Calculations on the gas-phase conversion of Ti(CH3)Cl3 to Ti(SiCl3)Cl3 via silylation by SiHCl3 with release of CH4 with PBE0-D3(BJ)//ωB97X-D3(BJ) (remark: not checked against measurements) yield an enthalpy change of the reaction at 298 K of -9.7 kJ/mol.

With rev-vdW-DF2, we obtain for the surface reaction HCOOH(ads) → COOH(ads) + H(ads) on Ir(211) precovered with 1.6 ethylcyclopentadienyl groups per nm² (1.82 nm² cell) (remark: this method missed its lab check on clean surfaces' barriers; any barrier to entering the layer is left out) an ETS − E(gas-phase reactant) of -0.75 eV.